{"formula": "tetragonal K2NaSbO4", "sg": "I-4", "case": "(100) facet, 12.2 Å thick film", "xc": "GGA-PBEsol", "average distance from each atom to its closest neighbor [angstrom]": 2.125, "film thickness (nucleus to nucleus) [angstrom]": 10.78, "shortest interatomic distance [angstrom]": 1.873}